Calculations on amorphous 25Ta₂O₅·39.5SiO₂·28.9ZrO₂·6.6Y₂O₃ with r2SCAN+rVV10 (remark: a learned potential made the glass) yield a density of 5.50 g/cm³.